First-principles data

Formula  Symmetry  Functional  Remark  ΔH_mix relative to BaTiO₃ (P4mm) and SrTiO₃ (P4mm) [meV atom⁻¹]
Ti₂SrBaO₆  #107  GGA-PBE  doubtful: the cell and its end members may not have kept one structure  8.982